## Ba2MgAl7(111) surface in P-4m2
r2SCAN+rVV10 results
electron work function: 3.5 eV

## Ce3GeTe2(131) surface in C2/m
r2SCAN results
electron work function: 3.0 eV

## LaThSb2Te2 in P4/nmm, (001) surface
r2SCAN+rVV10 results
electron work function: 4.8 eV

## NbZn5(010) surface in Cmmm
r2SCAN results
electron work function: 3.3 eV

## La5CuBi3(0001) surface in P63/mcm
r2SCAN+rVV10 results
electron work function: 2.7 eV

## Nb2B(100) surface in I4/mcm
r2SCAN results
electron work function: 4.2 eV

## Tb2Zn2Ga3(103) surface in Cmcm
r2SCAN results
electron work function: 3.8 eV

## NdCoSi2(100) surface in Cmcm, nonmagnetic calculation
r2SCAN results
electron work function: 4.0 eV